Zn2GaO2N in Cmc21, orthorhombic, temperature: 300 | Boltzmann equation in r2SCAN | mean lattice thermal conductivity at 300 K by the Boltzmann equation in r2SCAN 36.27 W/(m K) | lattice thermal conductivity in its worst direction at 300 K by the Boltzmann equation in r2SCAN 26.45 W/(m K) | ratio of the best direction's lattice thermal conductivity to the worst's at 300 K by the Boltzmann equation in r2SCAN 1.58 | mean width of the phonons, as a share of their frequency, in r2SCAN at 300 K 0.8 %
wolframite-type GaTaO4 in P2/c, monoclinic, temperature: 300 | Boltzmann equation in r2SCAN | mean lattice thermal conductivity at 300 K by the Boltzmann equation in r2SCAN 9.52 W/(m K) | lattice thermal conductivity in r2SCAN at 300 K in the worst direction 6.82 W/(m K) | ratio of the lattice thermal conductivity in r2SCAN at 300 K in the best direction to that in the worst 1.73 | mean width of the phonons, as a share of their frequency, in r2SCAN at 300 K 1.8 % | share of the lattice thermal conductivity that is tunnelling between modes at 300 K by the Boltzmann equation in r2SCAN 4.80 %